DFT-r2SCAN gives Ag2ScInO4 (space group P-3m1) a max. polar LO freq. of 671 1/cm.

DFT-r2SCAN gives rocksalt zinc(II) oxide a max. polar LO freq. of 544 1/cm. Experiment gives ZnO (P63mc) a zone-centre LO phonon of 591 cm⁻¹ (infrared reflectivity).

r²SCAN+U and HSE06 gives blödite-type Na2Ni(SO4)2·4H2O a max. polar LO freq. of 3552 1/cm.

r²SCAN and HSE06 predicts that potassium hexafluorotechnetate(IV) (K2TcF6) (space group P-3m1) has a max. polar LO freq. of 638 1/cm.

r²SCAN and r²SCAN+rVV10 predicts that Mg2TeSe (space group I-42d) has a max. polar LO freq. of 320 1/cm.

r²SCAN+U and HSE06 predicts that VYO3 (space group C2/c) has a max. polar LO freq. of 738 1/cm.

DFT-r2SCAN gives Sr2GeO4 (space group Fddd) a max. polar LO freq. of 770 1/cm.

DFT-r2SCAN gives MgZn2As2O8 (space group P21/c) a max. polar LO freq. of 932 1/cm.

DFT-r2SCAN gives MgB9N (space group R-3m) a max. polar LO freq. of 1154 1/cm.

r²SCAN+U and HSE06 gives Sr6Mn5O15 (space group R32) a max. polar LO freq. of 726 1/cm.

DFT-r2SCAN gives BiAgSr3O6 (space group R-3c) a max. polar LO freq. of 573 1/cm.

DFT-r2SCAN predicts that Sr3CaHf4O12 (space group Pm) has a max. polar LO freq. of 808 1/cm.

r²SCAN and r²SCAN+rVV10 predicts that BN (space group Fmm2) has a max. polar LO freq. of 1622 1/cm. Experiment gives BN (cubic, zinc blende, F-43m) a zone-centre LO phonon of 1305 cm⁻¹ (298 K, Raman scattering).

r²SCAN and r²SCAN+rVV10 gives AuBa2P (space group R3m) a max. polar LO freq. of 247 1/cm.

DFT-r2SCAN predicts that CuSrTeF (space group P4/nmm) (remark: has imaginary modes) has a max. polar LO freq. of 353 1/cm.

DFT-r2SCAN gives wurtzite-stannite HgCu2SiSe4 a max. polar LO freq. of 417 1/cm.

DFT-r2SCAN predicts that Hf3Pd4Bi4 (space group I-42m) has a max. polar LO freq. of 187 1/cm.

DFT-r2SCAN predicts that CuBiSrS3 (space group Pnma) has a max. polar LO freq. of 299 1/cm.

DFT-r2SCAN predicts that MgTe6O13 (space group R-3) has a max. polar LO freq. of 808 1/cm.

DFT-r2SCAN gives Zn5Se4S (space group R3m) a max. polar LO freq. of 329 1/cm.

r²SCAN and r²SCAN+rVV10 predicts that chalcopyrite LiInSe2 (space group I-42d) has a max. polar LO freq. of 369 1/cm.

r²SCAN+U+rVV10 and HSE06 gives Rb3Mo2Br9 (space group P63/mmc) a max. polar LO freq. of 260 1/cm.

r²SCAN+U and HSE06 gives V2TiMnO6 (space group P1) a max. polar LO freq. of 747 1/cm.

DFT-r2SCAN predicts that Mo4Bi2BaO16 (space group C2/c) has a max. polar LO freq. of 975 1/cm.